Calculated properties

According to r2SCAN, the (110) surface of antifluorite Li2Se [Fm-3m] (17.0 Å film) (remark: doubtful) has a calculated lowest direct bandgap of 3.619 eV.
At the PBE level, neutral Ge_Si in GeSiO4 [C222_1] (24-atom supercell) shows a mean outward NN displacement Δr around the defect of 0.127 Å and a greatest distance moved by any host atom of 0.146 Å.
At the PBE level, the (010) facet of tungsten vanadium oxide WVO4 [Cmmm] (film thickness 3.4 Å) shows an average nearest-neighbor distance ⟨d_NN⟩ of 1.944 Å, a film thickness t from the outermost nuclear positions of 2.584 Å and a separation of the closest pair of atoms of 1.930 Å.
At the r2SCAN level, Hg_Al in aluminum indium phosphide AlIn3P4 [P-43m] (1 out of 4) (remark: doubtful) shows a ΔE_sub of 2.5 eV.
According to PBEsol, the (001) surface of rock-salt HfN [Fm-3m] (6.7 Å film) has an average nearest-neighbor distance ⟨d_NN⟩ of 2.183 Å, a film thickness t from the outermost nuclear positions of 4.674 Å and a separation of the closest pair of atoms of 2.113 Å.
At the PBEsol level, I_S in HgCdSTe [R3m] (1 out of 7) (remark: doubtful) shows a ΔE_sub of -0.1 eV.
According to PBEsol, the (001) facet of vanadium oxide VO2 [Pnma] (film thickness 8.4 Å) has a net magnetization of 0.3 Bohr magnetons per atom.
According to MACE-MPA-0 (machine-learned potential), InAl6P5As2 [Imm2] has a Voigt–Reuss–Hill shear modulus of 39.35 GPa and a VRH Young's modulus of 102.7 GPa.
According to LDA, the barium europium titanium oxide BaEuTi2O6 [I-42m] has a largest normal-mode wavenumber at the simulation cell's Brillouin-zone center of 781.7 1/cm and a maximum spin magnetic moment on a single atom of 6.494 μB.
At the LDA level, the magnesium cadmium zinc sulfide MgCd4ZnS6 [Pm] shows a mean separation ⟨d⟩ between sulfur and its 4 closest neighbors of 2.455 Å.
According to PBEsol, the copper germanide Cu3Ge [P-6m2] has an average DOS within approximately ±0.4 eV of the Fermi level of 0.321 states/eV per atom.
According to r²SCAN+SOC, Zn substituting for Ga in Ti2Ga [P63/mmc] (1 in 12) has an average DOS within approximately ±0.4 eV of the Fermi level of 1.004 states/eV per atom.
According to PET-MAD-S 1.6+D3(BJ) (machine-learned potential), Cs2TiBrICl4 [I4mm] has a mean atomic volume of 32 Å3/atom.
According to r2SCAN, W2Se3Te [Pmn2_1] (remark: doubtful) has an electron band mass of 0.63 m₀.
According to PBE0@PBE, a slab cut parallel to the (100) plane of RbC2N3 (ca. 9 Å thick, outermost nitrogen exchanged for phosphorus) has a calculated band-gap energy of 4.5 eV.
At the PET-OMat-S (machine-learned potential) level, Ga4SbAs2P [P-42m] shows an incompressibility of 57 GPa.
According to PET-OMat-S (machine-learned potential), the (110) beta-GaN surface (film thickness 4.8 Å) has a surface energy σ of 1.8 J m-2.
According to r²SCAN+rVV10, a sheet of GeH [P-3m1] (3 layers) has a z_max − z_min of the atomic positions of 13.75 Å and a mean interlayer spacing ⟨d⟩ of 4.970 Å.
At the PBE level, the (11-20) SnSi2Ge3 surface [P3m1] (hydrogen-terminated film, 4.0 Å thick) shows an electron affinity of 2.7 eV.
At the LDA level, Bi substituting for Mo (next to 6 Se) in MoSeTe [P-6m2] (1 in 8) (remark: doubtful: it includes the strain energy of another functional's geometry) shows a ΔE_sub of 3.9 eV.
At the PBEsol level, N_O (next to 2 Al, 1 Ga and 1 Zn) in zinc gallium aluminum oxide Zn2GaAl3O8 [R-3m] (1 out of 16) shows a net spin magnetic moment per cell of 0.998 μB and a maximum spin magnetic moment on a single atom of 0.398 μB.
According to r2SCAN, an isolated sheet of In2SeS has a lattice parameter a of 3.960 Å and a z_max − z_min of the atomic positions of 5.225 Å.
At the PBEsol level, the (100) facet of lead ruthenium oxide PbRuO4 [P-42_1m] (film thickness 4.7 Å) shows an average nearest-neighbor distance ⟨d_NN⟩ of 1.876 Å, a film thickness t from the outermost nuclear positions of 4.539 Å and a separation of the closest pair of atoms of 1.691 Å.
At the r2SCAN level, the (111) α-Li2O surface (film thickness 13.4 Å) (remark: doubtful: it includes the strain energy of another functional's geometry) shows a surface energy σ of 0.7 J m-2.
At the PBEsol level, the (11-20) Al2AsSb surface [R3m] (film thickness 14.6 Å) (remark: doubtful: it includes the strain energy of another functional's geometry) shows a surface energy σ of 0.6 J m-2.
At the r2SCAN level, the (110) facet of tantalum arsenide TaAs [I4_1md] (film thickness 7.3 Å) shows an average nearest-neighbor distance ⟨d_NN⟩ of 2.545 Å, a film thickness t from the outermost nuclear positions of 6.503 Å and a separation of the closest pair of atoms of 2.467 Å.
At the MACE-MPA-0 (machine-learned potential) level, Al4PSbAs2 [I-4] shows an incompressibility of 77 GPa.
At the PET-OMAD-S+D3(BJ) (machine-learned potential) level, the aluminum gallium oxide AlGa3O6 [Cm] shows a mean atomic volume of 10 Å3/atom.
At the r²SCAN+D4 level, P_Te (next to 3 Sb) in InSbSTe2 [R3m] (1 out of 14) shows a calculated maximum bandgap in the neighbourhood of the Fermi energy of 0.397 eV and a calculated electronic gap between occupied and empty levels of 0.000 eV.
According to r²SCAN+D3(BJ), an isolated sheet of SnSTe [P3m1] (2 ML) has an average nearest-neighbor distance ⟨d_NN⟩ of 2.727 Å, a z_max − z_min of the atomic positions of 9.289 Å and a mean interlayer spacing ⟨d⟩ of 5.918 Å.
At the r²SCAN+D3(BJ) level, BiSbSTe2 [R3m] shows a calculated lowest direct bandgap of 0.685 eV.
According to PBEsol, a (110) film of Si2N2O (about 9 Å thick, with Sb for the outermost N) has an IP of 5.0 eV.